Computed values

[MACE-MPA-0+D3(BJ) (machine-learned potential)] ScTaO4 (scandium tantalate) (space group P-4m2, No. 115): frequency of the lowest Γ-point optical mode (negative values denote imaginary frequencies) = -103.9 cm-1
[r²SCAN] Pb4SSe3 (space group Pmmm, No. 47) (remark: doubtful): hole effective mass mh* harmonically averaged over directions = 0.131 m_e
[r²SCAN] Li2TaNbO6 (space group R-3): electron effective mass = 0.65 m_e
[PBEsol] Cd2As3I (space group C2/c, No. 15): hole effective mass mh* harmonically averaged over directions = 0.502 m_e
[r²SCAN] Sn3Ge4Si3 (space group Cm), +3% biaxial strain in the (11-20) plane: total energy per atom referenced to zero strain = 18.52 meV atom⁻¹, half-trace of the in-plane stress tensor (compression negative) = 3.778 GPa
[PBEsol] TiRuNi2Si8 (titanium ruthenium nickel silicide) (space group P2/m, No. 10), at 2 GPa: density of states N(E) averaged over approximately EF ± 0.4 eV = 0.318 states/eV per atom
[r²SCAN] AuInO2 (gold indium oxide) (space group P4mm, No. 99): density of states N(E) averaged over approximately EF ± 0.2 eV = 0.537 states/eV per atom, mean Fermi speed = 2.253 10⁵ m/s
[PBE] Zr3Si3N8 (space group P-6, No. 174): frequency of the lowest Γ-point optical mode (negative values denote imaginary frequencies) = -100.7 cm-1
[r²SCAN] SnGe (tin germanide) (space group Imm2, No. 44), +1% biaxial strain in the (010) plane: atomic volume = 29 A^3/atom
[PBE] CoPtAl2 (space group P4/mmm): E_form = -0.8 eV/atom
[PBE] La2FeAlO6 (lanthanum iron aluminum oxide) (space group P4/mmm, No. 123) (remark: doubtful): net magnetic moment μ = 0.2 μ_B/atom
[PET-MAD-S 1.6 (machine-learned potential)] ZrMoC2 (zirconium molybdenum carbide) (space group P4/mmm, No. 123): C44 = 102.5 GPa, Poisson's ratio (Voigt–Reuss–Hill average) = 0.288, polycrystalline P-wave velocity = 7.428 km/s, transverse sound velocity vt of the polycrystalline aggregate = 4.054 km/s, Debye temperature from elastic wave velocities = 595.6 K